Simulation summary

compound & symmetry & case & method & remark & result \\
\hline
zirconium molybdate & No. 164 & +2% uniaxial strain along [11-20] & r2SCAN+rVV10 & doubtful: the cells may differ in a second way, such as a distortion that only some of them made, so their differences needn't come from the stated change & m$_{h}$* (harmonic average over directions) 2.348 m₀ \\
Cs8AgAuBr6 & Immm & - & r²SCAN & doubtful & m$_{h}$* (harmonic average over directions) 2.379 m₀ \\
InGaO$_{3}$ & No. 169 & - & r²SCAN & doubtful & m$_{h}$* (harmonic average over directions) 6.389 m₀ \\
In$_{3}$Al$_{2}$B$_{3}$P$_{8}$ & No. 16 & +2% biaxial strain in the (010) plane & r²SCAN & - & m$_{h}$* (harmonic average over directions) 0.265 m₀; energy relative to the unstrained structure 7.320 meV atom⁻¹; average in-plane normal stress (+ tensile, − compressive) 3.127 GPa \\
Zn$_{2}$Sb$_{2}$O$_{7}$ & No. 12 & +1.2% uniaxial strain along [001] & AK13 & - & m$_{h}$* (harmonic average over directions) 3.333 m₀ \\
LaAgF$_{4}$ & No. 123 & - & WC & doubtful & m$_{h}$* (harmonic average over directions) 6.464 m₀ \\
HfSn5N8 & R-3m & - & r²SCAN & doubtful & m$_{h}$* (harmonic average over directions) 1.170 m₀ \\
Ga$_{2}$Se$_{2}$Te & No. 109 & - & r2SCAN+D3(BJ) & doubtful & m$_{h}$* (harmonic average over directions) 0.502 m₀ \\
SnZrO3 & Amm2 & +0.5% biaxial strain in the (010) plane & r²SCAN & - & m$_{h}$* (harmonic average over directions) 0.587 m₀; energy relative to the unstrained structure 0.308 meV atom⁻¹; average in-plane normal stress (+ tensile, − compressive) 0.899 GPa \\
monoclinic lanthanum dititanate & - & - & r²SCAN & - & m$_{h}$* (harmonic average over directions) 2.244 m₀ \\
CsIF & No. 139 & - & WC & - & m$_{h}$* (harmonic average over directions) 1.304 m₀; second-order elastic constant C$_{44}$ 4.75 GPa \\
Cd$_{3}$MgS$_{2}$Te$_{2}$ & No. 6 & - & r²SCAN & - & m$_{h}$* (harmonic average over directions) 0.345 m₀ \\
Mg$_{2}$Zn$_{3}$O$_{5}$ & No. 44 & - & PBEsol & doubtful & m$_{h}$* (harmonic average over directions) 0.771 m₀ \\
Cs$_{4}$Ca$_{2}$Cl$_{4}$IBr$_{3}$ & No. 38 & +1% uniaxial strain along [010] & r²SCAN & doubtful & m$_{h}$* (harmonic average over directions) 1.827 m₀ \\
Hf2SnS2Se4 & P3m1 & at 3 GPa & r2SCAN+D3(BJ) & - & m$_{h}$* (harmonic average over directions) 0.291 m₀ \\
Cs4RbAuO2S & P4/mmm & - & TASK & doubtful & m$_{h}$* (harmonic average over directions) 1.968 m₀ \\
C$_{2}$H$_{2}$N$_{6}$O$_{4}$ & No. 14 & - & HSE06+D3(BJ) & doubtful & m$_{h}$* (harmonic average over directions) 5.862 m₀ \\
titanium orthosilicate & No. 88 & +3% uniaxial strain along [110] & r²SCAN & doubtful & m$_{h}$* (harmonic average over directions) 1.429 m₀ \\
C10H11NTe & P-1 & at 4 GPa & HSE06+D3(BJ) & doubtful & m$_{h}$* (harmonic average over directions) 1.458 m₀ \\
Ga3AlN4 & Cm & - & LDA & - & m$_{h}$* (harmonic average over directions) 0.508 m₀ \\
BeCdHgSe$_{3}$ & No. 156 & +1% biaxial strain in the (0001) plane & r²SCAN & - & m$_{h}$* (harmonic average over directions) 0.214 m₀; energy relative to the unstrained structure 1.178 meV atom⁻¹; average in-plane normal stress (+ tensile, − compressive) 0.823 GPa \\
Mg4Ge3Se5Te2 & R3m & -2% biaxial strain in the (0001) plane & mBEEF & - & m$_{h}$* (harmonic average over directions) 1.097 m₀ \\
C2H7N3Se2 & P-1 & - & vdW-DF2 & doubtful & m$_{h}$* (harmonic average over directions) 2.658 m₀ \\
carbon dioxide & No. 136 & at 1.5 GPa & MVS & doubtful & m$_{h}$* (harmonic average over directions) 2.460 m₀ \\